First-principles data

InGaZnO4 in the amorphous phase, O atom (bonded to 1 In and 3 Zn; 3.88 Å from the defect) at an O vacancy (charge 0; the missing O was bonded to 1 In, 1 Ga and 1 Zn; nearest metals In at 1.6 Å, Ga at 1.6 Å, Zn at 2.7 Å, Zn at 3.1 Å and Ga at 3.4 Å) / LAK on r2SCAN geometries (remark: such values missed their lab check; a learned potential made the glass) / quadrupole coupling C_Q of ¹⁷O: -1.05 MHz
amorphous In-Ga-O with In:Ga = 1:1, O atom (bonded to 1 In and 2 Ga at 1.82 to 2.27 Å), defect-free quenched configuration #4 / r2SCAN with semicore states (remark: such values missed their lab check; a learned potential made the glass) / quadrupole coupling C_Q of ¹⁷O: 5.29 MHz
amorphous In-Ga-O with In:Ga = 3:1, O atom (neighbours Ga at 1.78 Å (which has 4 O), In at 2.15 Å (6 O), In at 2.15 Å (5 O); 3.81 Å from the defect) at interstitial H (charge -1; as H on metal; nearest metals In at 1.8 Å, In at 1.9 Å, Ga at 3.1 Å, In at 3.2 Å and In at 3.4 Å) / LAK on r2SCAN geometries (remark: such values missed their lab check; a learned potential made the glass; usually not the lowest form at this charge; includes a lasting rearrangement of the glass) / quadrupole coupling C_Q of ¹⁷O: 4.04 MHz / field-gradient asymmetry η: 0.71
amorphous multicomponent oxide with In, Ga and Zn cations in a mole ratio of 10:1:1, O atom (bonded to 4 In; 2.73 Å from the defect) at an O vacancy holding one H (charge +1; as H on metal; the missing O was bonded to 3 In; nearest metals In at 1.9 Å, In at 2.2 Å, In at 2.8 Å, In at 3.3 Å and In at 3.6 Å) / r2SCAN (remark: such values missed their lab check; a learned potential made the glass) / quadrupole coupling C_Q of ¹⁷O: 2.27 MHz / field-gradient asymmetry η: 0.53
amorphous In-Ga-Zn oxide (In:Ga:Zn = 1:3:2), O atom (bonded to 1 Ga and 3 Zn; 3.32 Å from the defect) at an O vacancy (charge +2; the missing O was bonded to 1 In, 1 Ga and 2 Zn; nearest metals In at 2.4 Å, Zn at 2.5 Å, Zn at 2.8 Å, Ga at 3.0 Å and Ga at 3.3 Å) / HSE06 on r2SCAN geometries (remark: such values missed their lab check; a learned potential made the glass; the sign means little, as η is near 1) / quadrupole coupling C_Q of ¹⁷O: 4.17 MHz